Computed values

a-SiO2 (4.1 OH/nm²), band of the bend of OH bonded to Si (mixed with the motion of the slab's own bonds; the 3rd highest in wavenumber of 3 such; one mode per cell) at the reacting site before the step O-H* + SiMe3(OEt) → O-SiMe2(OEt)* + CH4, 1.5 nm² per periodic cell | r2SCAN+rVV10 (remark: not checked against measurements; one small patch, and a learned potential made the glass; less sure, as it couples to atoms that were held) | infrared intensity (per cell, field normal to the surface): 14 km/mol